Computed values

r²SCAN gives the (110) surface of Mn2Al (I4/mmm) (9.7 Å film) a specific surface energy of 2.49 J/m2.
r²SCAN predicts that Sr substituting for Ba in BaPtZn (P63/mmc) (1 in 8) (remark: doubtful) has a N(E) within ~0.4 eV of EF of 0.375 states/eV per atom.
MACE-MPA-0 (machine-learned potential) predicts that tetragonal Fe2PdNi (I4/mmm, #139) has a bulk elastic modulus of 161 GPa.
HISS gives a film, in (100) orientation, of Sc2Au2Zn3 (about 9 Å thick (on the ordered crystal's own axes), with Pt for the outermost Au) a calculated bandgap energy of 0.00 eV.
SOGGA11 predicts that a neutral Co vacancy in Cr3Co (Pm-3n) (32-atom cell) has a N(E) within ~0.4 eV of EF of 1.452 states/eV per atom, a degree of spin polarisation around EF of 0.49 %, a total spin moment per cell of 6.111 Bohr magnetons and a maximum site-projected spin moment of 0.448 Bohr magnetons.
PBEsol predicts that a (101)-oriented tetragonal Ba2Zn surface (I4/mcm, #140) (8.2 Å film) has a N(E) within ~0.2 eV of EF of 1.470 states/eV per atom.
r²SCAN+SOC predicts that α-WB has a N(E) within ~0.2 eV of EF of 0.284 states/eV per atom.
PBEsol gives a neutral N vacancy in HfZr2N (Cmc21) (32-atom cell, from the pure elements) a defect formation enthalpy ΔHf of 4.14 eV.
LDA predicts that orthorhombic MnFe3Co (Imm2, #44) has a N(E) within ~0.2 eV of EF of 1.649 states/eV per atom and a maximum site-projected spin moment of 0.198 Bohr magnetons.
HSE06 predicts that rhenium replacing zirconium in reidite (ZrSiO4) (I41/a, #88) (1 in 8) has a calculated energy separation between the highest filled and lowest empty states of 2.868 eV, a total spin moment per cell of 1 Bohr magnetons and a maximum site-projected spin moment of 0.655 Bohr magnetons.
optB86b-vdW predicts that antimony replacing silicon in orthorhombic ZnSiO3 (Ibam, #72) (1 in 12) has a calculated widest DOS gap near the Fermi level EF of 2.396 eV and a calculated energy separation between the highest filled and lowest empty states of 0.604 eV.
HSE12s predicts that neutral nitrogen at an interstitial site in orthorhombic CaFe2Al3 (Cmcm, #63) (24-atom cell) has a N(E) within ~0.4 eV of EF of 0.304 states/eV per atom, a degree of spin polarisation around EF of -10.26 %, a total spin moment per cell of 19.16 Bohr magnetons and a maximum site-projected spin moment of 2.799 Bohr magnetons.
r²SCAN gives boron replacing carbon in tetragonal MnC4N6 (P42/mnm, #136) (6.25% B) (remark: not the ground state) a total spin moment per cell of 19 Bohr magnetons and a maximum site-projected spin moment of 4.342 Bohr magnetons.
HISS predicts that tetragonal HfZrBi (I4mm, #107) has a calculated bandgap energy of 0.00 eV.
r²SCAN predicts that cadmium replacing gallium (site 2 of 2) in tetragonal MgZrGa6 (P4/mmm, #123) (1 in 24) has an a-axis lattice constant of 5.862 Å, a c of 4.043 Å, a mean dopant–neighbour distance over the 12 closest atoms of 2.943 Å and a ΔV/V (per-atom volumes) of 0.871 %.
optB88-vdW predicts that TaCrP (P-62m) has an atomic volume of 13.4 Å³/atom.